Calculated properties

[r²SCAN+rVV10] H-covered Si(001)-2×1, strained by +3.0% in its plane, reaction SiH4(g) + H* → SiH3* + H2(g) (exchange with a surface group; the molecule's Si atom gives one of its own H atoms to the leaving group, and takes the surface's) at a surface Si atom, 2.51 nm² cell (remark: not checked against measurements): adsorption energy before reaction (negative if bound) = -0.21 eV, reaction energy (from the separated reactants to the separated products) = -0.17 eV, reaction energy (from the separated reactants to the adsorbed products, before desorption) = -0.18 eV, desorption energy of the gaseous product = 0.01 eV
[HSE06-D3(BJ)//r²SCAN+rVV10 with a CCSD(T) cluster correction] amorphous SiO₂ surface with 1.4 free OH/nm², etch step (*O)3Si(OH) + HCl(g) → (*O)3SiCl + H2O(g) (HCl replacing OH), at the silicon atom originally bound to oxygen at 1.62, 1.64, 1.64 and 1.66 Å, with the 1.62 Å bond being cleaved, 1.45 nm² slab model (remark: not checked against measurements; one patch of a glass that a learned potential made; one site of one small amorphous model; the surface is metastable, as it has a lower form): adsorption energy before reaction (negative if bound) = -0.38 eV
[HSE06-D3(BJ)//r²SCAN+rVV10] clean Ge(001)-(2×1) capped with a single atomic layer of Si, reaction Ge2H6(g) → GeH3* + GeH3* (dissociative adsorption; the two halves go to facing atoms of two dimer rows) at whichever two nearby dimer atoms give the lowest path (bare Si and bare Si), cell cross-section 2.56 nm² parallel to the surface (remark: not checked against measurements): adsorption energy before reaction (negative if bound) = -0.89 eV, reaction energy (from the separated reactants to the product, at the best site found) = -2.74 eV
[HSE06-D3(BJ)//r²SCAN+rVV10] bare GaN(101̄0) slab with one In replacing the nearest like top-layer atom that is not bonded to the active site, reaction NH3(g) → NH2* + H* (dissociative adsorption; NH2 goes to the Ga atom and H to the N atom) at two bonded surface atoms (bare Ga and bare N), cell cross-section 1.32 nm² parallel to the surface (remark: not checked against measurements; the adsorbed state is at another site): adsorption energy before reaction (negative if bound) = -1.67 eV
[r²SCAN+rVV10] β-Si₃N₄(0001) (OH: 6.0 nm⁻², NH: 6.0 nm⁻²), etch step (*N)2(*NH)Si(OH) + HF(g) → (*N)(*NH)SiF(OH) + *NH (HF breaking the Si-N back bond (to *N), with a neighbouring group of the surface as the proton's relay), computational cell spanning 1.50 nm² in the surface plane (remark: not checked against measurements; the surface is metastable, as it has a lower form): adsorption energy before reaction (negative if bound) = -0.59 eV, reaction energy (from the separated reactants to the product) = 0.05 eV, reaction energy (from the separated reactants to the product, at the best site found) = -0.35 eV